Calculations on an Ir substitutional in diamond (C) with DD-RSH-CAM yield a no-phonon line energy for hole trapping by the defect in charge state 0 of 3.37 eV, a dFC (hole capture, initial charge state 0) of 0.31 eV, a mean phonon energy ħω for hole capture at q = 0 of 96 meV, a classical hole capture barrier (q = 0) of 7.46 eV, a luminescence peak if a centre of charge 0 captures a hole radiatively of 3.06 eV and a 300 K emission peak width (FWHM) for capture of a VBM hole by the 0 charge state of 0.42 eV. With r2SCAN meta-GGA, we obtain for the Ge-C pair (Ge_Si–Cᵢ) in Si-I a transition level ε(+/0) measured from the VBM of 0.13 eV and a transition level ε(0/−) measured from the VBM of 0.71 eV. With HSE06 hybrid DFT, we obtain for Sn replacing In in InS₆Sc₃ (R3) (remark: further charges may be stable) a transition level ε(+/−) measured from the VBM of 1.66 eV and a transition level ε(+/−) measured down from the CBM of 0.74 eV. With HSE06 hybrid DFT, we obtain for V on Sn's site in Ca2PtSnO6 (P21/c) a transition level ε(+/0) measured from the VBM of 0.78 eV, a transition level ε(+/0) measured down from the CBM of 1.98 eV, a transition level ε(0/−) measured from the VBM of 1.87 eV and a transition level ε(0/−) measured down from the CBM of 0.89 eV. Calculations on the Au₂Mn (101) surface (I4/mmm) (Au-terminated, with Mn beneath) with r2SCAN meta-GGA yield a local magnetic moment of the topmost Mn atoms of 4.28 μB. With r2SCAN meta-GGA, we obtain for CuAlTeSe (I212121) a minimum Al–Se interatomic distance of 2.44 Å, a minimum Cu–Se interatomic distance of 2.46 Å and a minimum Cu–Te interatomic distance of 2.56 Å. With r2SCAN meta-GGA, we obtain for the B₂Ba₂O₅ (001) surface (P2₁/c) (O-terminated, with Ba beneath, from the bulk band edges) a valence band maximum below the vacuum level of 4.71 eV. With r2SCAN meta-GGA, we obtain for an isolated Ge solute atom in alpha-MoSi₂ (remark: it replaces Si; with a chemical potential of -0.55 eV for the replaced atom) an enthalpy of dissolution of the solute from its elemental form of 0.15 eV.